Simulation summary

| formula | space group | system | method | remark | result |
|---|---|---|---|---|---|
| OH-terminated amorphous HfO$_2$ (6.7 OH nm⁻²) | - | band of the bend of OH bonded to two Hf (the 2nd highest in wavenumber of 5 such; one mode per cell) at the reacting site after the step O-H* + O-HfCl3* → (O)2HfCl2* + HCl (earlier: HfCl4 binds at O-H and loses Cl as HCl), A$_{cell}$ = 1.2 nm² | rev-vdW-DF2 | not checked against measurements; one small patch, and a learned potential made the glass; the product may have lower forms | surface-normal component of the infrared intensity per cell 1.7 km/mol |
| the reaction SiH3CH3* → CH3* + SiH3* on Pt(111) | - | - | harmonic transition-state theory on rev-vdW-DF2 | this method missed its lab check on barriers; it probably has a faster way to split; only an estimate, as no saddle converged; a reactant or product has no intact minimum | log10 of the reverse reaction rate per site in s⁻¹ at unit coverages and 300 °C 2.7 |
| amorphous Ga-Zn oxide (Ga:Zn = 2:1) | - | O atom (bonded to 3 Ga; to 3 Ga and 1 Zn without the defect; 2.78 Å from the defect) at an O vacancy holding two H (charge +2; as one H on metal and a hydroxyl; the missing O was bonded to 2 Ga and 1 Zn; nearest metals Zn at 1.7 Å, Ga at 1.8 Å, Ga at 3.1 Å, Ga at 3.3 Å and Ga at 3.3 Å) | LAK on r²SCAN geometries | such values missed their lab check; a learned potential made the glass; includes a lasting rearrangement of the glass | ¹⁷O QCC (C_Q) 4.99 MHz |
| tetragonal tin(IV) oxide | P4$_2$/mnm, No. 136 | rutile-type, tension parallel to [001] (other stress components fully relaxed) | GGA-PBEsol | - | tensile Cauchy stress σ at a strain of 1% 2.92 GPa; tensile Cauchy stress σ at a strain of 2.5% 6.92 GPa; tensile Cauchy stress σ at a strain of 5% 12.9 GPa; tensile Cauchy stress σ at a strain of 7.5% 17.9 GPa; tensile Cauchy stress σ at a strain of 10% 21.9 GPa; tensile Cauchy stress σ at a strain of 12.5% 25.2 GPa |